Calculated properties

Compound, Symmetry, Case, Theory, Remark, Result
ScFeIrRh, "F-43m, no. 216", "neutral Ir antisite on the Sc site, 32-site supercell", N12, -, mean density of states in a window of roughly ±0.4 eV centred on EF 0.995 states/eV per atom; spin polarization around the Fermi energy -53.31 %; total magnetic moment per cell 33.93 Bohr magnetons; largest atomic spin magnetic moment 3.061 Bohr magnetons
TaMo10, C2/m, -, DFT-PBEsol, -, mean density of states in a window of roughly ±0.4 eV centred on EF 0.591 states/eV per atom
LaAu9Bi2, "C2/m, no. 12", -, DFT-r2SCAN, -, mean density of states in a window of roughly ±0.4 eV centred on EF 0.410 states/eV per atom
Fe4Pt5Ni4, "P-1, no. 2", -, HISS, "doubtful: the cells may be in different spin or electronic states, so their differences needn't come from the stated change", mean density of states in a window of roughly ±0.4 eV centred on EF 0.286 states/eV per atom; spin polarization around the Fermi energy -26.63 %; largest atomic spin magnetic moment 3.471 Bohr magnetons
V2W, Fd-3m, "Mn substituting for V, 1 in 16", r²SCAN+rVV10, -, mean density of states in a window of roughly ±0.4 eV centred on EF 0.736 states/eV per atom
YTa2N4, Cmcm, "O substituting for N (next to 3 Ta and 2 Y), 1 in 24", DFT-PBEsol, -, mean density of states in a window of roughly ±0.4 eV centred on EF 0.184 states/eV per atom
NbVB, "I4/mmm, no. 139", "neutral N interstitial defect, 30-site supercell", r²SCAN+SOC, -, mean density of states in a window of roughly ±0.4 eV centred on EF 0.371 states/eV per atom
Ti2Pt2Se7Te, "Pm, no. 6", "Fe atom occupying a Pt lattice site (next to 5 Se and 1 Te), sublattice concentration 1/4", r²SCAN+rVV10, -, mean density of states in a window of roughly ±0.4 eV centred on EF 0.376 states/eV per atom; spin polarization around the Fermi energy -5.31 %; total magnetic moment per cell 1.929 Bohr magnetons; largest atomic spin magnetic moment 2.155 Bohr magnetons
Ca3Au4Sn, R-3m, "neutral Ca vacancy (8-fold site), 32-atom cell", DFT-PBEsol, -, mean density of states in a window of roughly ±0.4 eV centred on EF 0.383 states/eV per atom
Ga3Al5N7As, "Cm, no. 8", "Zn atom occupying a Ga lattice site (site 1 of 3), sublattice concentration 1/6", DFT-r2SCAN, -, mean density of states in a window of roughly ±0.4 eV centred on EF 0.023 states/eV per atom
Pt3CuAl2, P4/mmm, "Zn substituting for Cu, 1 in 4", DFT-HSE06, -, mean density of states in a window of roughly ±0.4 eV centred on EF 0.237 states/eV per atom
YMn2Al5, "I4/mmm, no. 139", "neutral Y antisite on the Al site (12-fold site), 32-site supercell", HSE12s, -, mean density of states in a window of roughly ±0.4 eV centred on EF 0.328 states/eV per atom; spin polarization around the Fermi energy -30.47 %; largest atomic spin magnetic moment 4.108 Bohr magnetons
Ta3Nb5P8, "Cm, no. 8", "neutral P antisite on the Nb site (site 2 of 5), 32-site supercell", DFT-PBEsol, -, mean density of states in a window of roughly ±0.4 eV centred on EF 0.348 states/eV per atom
MnFe2Ni3, "P4/mmm, no. 123", -, DFT-PBEsol, -, mean density of states in a window of roughly ±0.4 eV centred on EF 1.055 states/eV per atom; spin polarization around the Fermi energy 7.55 %; arithmetic mean of the Voigt and Reuss shear moduli 113.8 GPa; isotropic Young's modulus in the Voigt–Reuss–Hill (VRH) scheme 290.4 GPa; second-order elastic constant C11 412.4 GPa; second-order elastic constant C12 55.53 GPa
Rh3Cu5, "R-3m, no. 166", "neutral Rh antisite on the Cu site (site 3 of 3), 32-site supercell", DFT-r2SCAN, -, mean density of states in a window of roughly ±0.4 eV centred on EF 0.971 states/eV per atom
Y2RuIn3, P63/mmc, -, DFT-PBEsol, -, mean density of states in a window of roughly ±0.4 eV centred on EF 0.581 states/eV per atom